DFT results

Calculations on the reaction MoF6 → MoF5* + F* at a full inhibitor layer of butanal (bound by butanal → C4H7O* + ½ H2; 5.9 per nm²) on bare Mo(110) surface (1.54 nm² cell) with rev-vdW-DF2//r2SCAN+rVV10 (remark: not checked against measurements; from a constrained structure, not a true saddle; the inhibitors move aside, over an unknown barrier; the top may be a constrained point on the way into the layer) yield an apparent activation energy relative to the separated reactants of 0.31 eV and a transition-state destabilization by the inhibitor (positive if raised), inhibited minus uninhibited surface at their respective best sites of 2.86 eV. Calculations on the reaction [C8H20NSi]* + HfCp(NMe2)3 → NMe2* + [C8H20NSi]Hf(C5H5)(NMe2)2* (HfCp(NMe2)3 = (cyclopentadienyl)tris(dimethylamido)hafnium) at a full inhibitor layer of butyl(dimethylamino)dimethylsilane (bound by SiMe2(nBu)(NMe2) → SiC8H20N* + ½ H2; 1.9 per nm²) on bare Ru(0001) surface (1.57 nm² cell, gas at 10 Pa) with transition-state theory on optB88-vdW//r2SCAN+rVV10 (remark: not checked against measurements; from a constrained structure, not a true saddle; with estimated vibrations) yield a log k (base 10, k in s⁻¹) for the surface reaction from the adsorbed state at 250 °C of -17.8. With r2SCAN+rVV10, we obtain for the reaction C6H6N* + H2O → aniline + OH* at a full inhibitor layer of aniline (bound by aniline → C6H6N* + H*; 4.5 per nm²) on bare C54-TiSi2(001) (1.57 nm² cell) (remark: the saddle may be that of another motion; the slab has a lower form) a QTAIM charge of the reacting Ti atom at the transition state of 1.44 e, a QTAIM charge of the reacting N atom at the transition state of -1.31 e, a QTAIM charge of the reacting O atom at the transition state of -1.24 e and a QTAIM charge of the reacting H atom at the transition state of 0.61 e. Calculations on the reaction O-H* + Mo(PhEt)2 → O-Mo(PhEt)(PhEt·H)* (Mo(PhEt)2 = bis(ethylbenzene)molybdenum) on (101) surface of α-cristobalite SiO2 with 4.9 single Si-OH groups per nm² (1.63 nm² cell, gas at 10 Pa) with transition-state theory on HSE06-D3(BJ)//r2SCAN+rVV10 (remark: r2SCAN+rVV10 missed its lab check on sticking probabilities; a lower path may exist) yield an Arrhenius activation energy referenced to the adsorbed state at 250 °C of 1.51 eV, a log k (base 10, k in s⁻¹) for the surface reaction from the adsorbed state at 250 °C of -2.8, a log10(k_rev/s⁻¹) at 250 °C of 4.6 and a log10 of the site-normalised forward rate (s⁻¹) at 250 °C, reverse step neglected of -7.1. Calculations on tetrakis(dimethylamido)hafnium adsorbed on a full inhibitor layer of acetic acid (bound by AcOH → C2H3O2* + ½ H2; 7.2 per nm²), less one molecule per cell, on bare Pt(111) surface (1.67 nm² cell) with rev-vdW-DF2//r2SCAN+rVV10 (remark: not checked against measurements; the inhibitors move aside, over an unknown barrier) yield a molecular adsorption energy (negative if bound) of -1.12 eV. Calculations on the reaction Ru(PhEt)(Et-chd·H)* + H2 → RuH(PhEt)* + Et-chd·H2 on β-Si3N4(0001) with 6.0 OH and 6.0 NH per nm², carrying the product of O-H* + Ru(PhEt)(Et-chd) → O-Ru(PhEt)(Et-chd·H)* (1.50 nm² cell) with optB88-vdW//r2SCAN+rVV10 (remark: not checked against measurements; a lower path may exist; the slab has a lower form) yield an activation barrier relative to the adsorbed state of 0.77 eV and an apparent activation energy relative to the separated reactants of 0.63 eV. Calculations on (cyclopentadienyl)tris(dimethylamido)hafnium adsorbed on a full inhibitor layer of 1-hexyne (bound by BuCCH + OH* → C6H9* + H2O; 5.0 per nm²) on amorphous HfO2 with 6.7 OH per nm² (1.19 nm² cell, gas at 10 Pa) with transition-state theory on HSE06-D3(BJ)//r2SCAN+rVV10 (remark: not checked against measurements; one patch of a glass that a learned potential made; with estimated vibrations) yield a log10 of the equilibrium fractional coverage by the intact molecule at 250 °C, ignoring reactions of -8.2. Calculations on tris(acetylacetonato)ruthenium adsorbed on bare Co(0001) (1.47 nm² cell) with transition-state theory on optB88-vdW//r2SCAN+rVV10 (remark: not checked against measurements; crowded by its periodic images; the adsorbed molecule has a nearly broken bond) yield a molecular desorption activation energy from the local Arrhenius slope at 250 °C of 2.39 eV, a log10 of the rate constant for non-dissociative desorption in s⁻¹ at 150 °C of -6.6, a log10 of the rate constant for non-dissociative desorption in s⁻¹ at 250 °C of -1.1, a log10 of the rate constant for non-dissociative desorption in s⁻¹ at 350 °C of 2.6 and a log10 of the rate constant for non-dissociative desorption in s⁻¹ at 450 °C of 5.2. Calculations on H2 adsorbed on amorphous TiO2 with 4.1 OH per nm², carrying the product of Ru(acac)2(CO)2 → Ru(acac)2(CO)* + CO (1.46 nm² cell) with transition-state theory on optB88-vdW//r2SCAN+rVV10 (remark: not checked against measurements; one patch of a glass that a learned potential made) yield a log10 of the rate constant for non-dissociative desorption in s⁻¹ at 450 °C of 13.1. Calculations on the reaction Co(C5H5)* + H2 → CoH* + CpH on TiN(111), with a full layer of O in the places of the next N, and H on one O in three, carrying the product of O-H* + CoCp2 → O-Co(C5H5)* + CpH (0.93 nm² cell, gas at 10 Pa) with transition-state theory on optB88-vdW//r2SCAN+rVV10 (remark: not checked against measurements; the precursor's own reaction is doubtful; the reference surface isn't in its lowest form) yield an Arrhenius activation energy referenced to the adsorbed state at 250 °C of 0.59 eV, a log k (base 10, k in s⁻¹) for the surface reaction from the adsorbed state at 250 °C of 4.0, a log10(k_rev/s⁻¹) at 250 °C of 10.8, an Arrhenius activation energy for product desorption into the gas phase at 250 °C of 1.74 eV, a decadic logarithm of the rate constant for release of the gaseous product from the surface in s⁻¹ at 250 °C of 1.5 and a log10 of the reactive sticking probability at 250 °C of -17.6. With r2SCAN+rVV10, we obtain for the reaction Mo(CO)6 → Mo(CO)6* (between the inhibitors) at a full inhibitor layer of (dimethylamino)dimethyl(octyl)silane (bound by SiMe2(nOct)(NMe2) → SiC11H26N* + CH3*; 1.3 per nm²) on bare W(110) (1.48 nm² cell) (remark: not checked against measurements; the inhibitors move aside, over an unknown barrier; the top may be a constrained point on the way into the layer) an apparent activation energy relative to the separated reactants of -0.15 eV and an activation barrier relative to the adsorbed state of 0.52 eV. With r2SCAN+rVV10, we obtain for MoCl5 adsorbed on bare Cu(110) surface (1.08 nm² cell) a closest approach of the molecule's Cl to any surface Cu atom of 2.21 Å, a closest approach of the molecule's Mo to any surface Cu atom of 2.85 Å, an adsorption-induced elongation of the molecule's longest-stretched Mo-Cl bond of 14 % and a net Bader charge on the adsorbed molecule of -1.19 e. With optB88-vdW//r2SCAN+rVV10, we obtain for the reaction hexyne → C6H9* + H* (by C-H scission, with the H going to the surface's N; hexyne = 3-hexyne) on bare cubic TaN(100), distorted (1.54 nm² cell) (remark: r2SCAN+rVV10 missed its lab check on barriers; a structure isn't fully relaxed; its electronic state is in doubt; the ideal slab's distortion is peculiar to this cell) an activation barrier relative to the adsorbed state of 1.55 eV and an apparent activation energy relative to the separated reactants of -0.69 eV. With transition-state theory on r2SCAN+rVV10, we obtain for B2H6 adsorbed on Ge(100)-(2×1) with two H per dimer, one on each dimer atom (1.28 nm² cell, gas at 10 Pa) (remark: not checked against measurements) a log10 of the equilibrium fractional coverage by the intact molecule at 250 °C, ignoring reactions of -8.8. Calculations on bis(ethylcyclopentadienyl)ruthenium adsorbed on a full inhibitor layer of (dimethylamino)trimethylsilane (bound by SiMe3(NMe2) + H* → SiC3H9* + C2H7N; 2.7 per nm²), less one molecule per cell, on amorphous MoO3 with 4.1 OH/nm² (model of the native oxide on Mo) (1.46 nm² cell) with transition-state theory on rev-vdW-DF2//r2SCAN+rVV10 (remark: not checked against measurements; one patch of a glass that a learned potential made; with estimated vibrations) yield a molecular desorption activation energy from the local Arrhenius slope at 250 °C of 0.96 eV, a log10 of the rate constant for non-dissociative desorption in s⁻¹ at 150 °C of 6.8, a log10 of the rate constant for non-dissociative desorption in s⁻¹ at 250 °C of 9.0 and a log10 of the rate constant for non-dissociative desorption in s⁻¹ at 350 °C of 10.5. Calculations on the reaction C10H23Si* + H2 → C10H24Si + H* at a full inhibitor layer of (dimethylamino)dimethyl(octyl)silane (bound by SiMe2(nOct)(NMe2) + H* → SiC10H23* + C2H7N; 2.7 per nm²) on amorphous Al2O3 with 7.2 OH per nm² (1.11 nm² cell) with r2SCAN+rVV10 (remark: this method missed its lab check on layers' densities and losses; a lower path may exist; crowded by its periodic images; includes a surface proton's move; one patch of a glass that a learned potential made; other bonds change too; the slab has a lower form) yield an activation barrier relative to the adsorbed state of 2.41 eV.